Computed values

According to r2SCAN, LaRu₂GeN (space group No. 63) has a plasma energy of 3.4 eV, a root mean square Fermi speed of 0.40 ×10⁶ m/s, a states of both spins at Fermi level of 0.47 per eV per atom, an electron phonon coupling lambda of 0.39, a transport electron phonon coupling of 0.41 and a phonon energy below which half of the transport coupling lies of 18 meV.
According to r2SCAN, Ga₇S₁₀ (space group No. 155) (remark: signs depend on the cell's orientation) has an ions' part of the Pockels coefficient (r11) of -0.07 pm/V and an ions' part of the Pockels coefficient (r41) of 0.36 pm/V.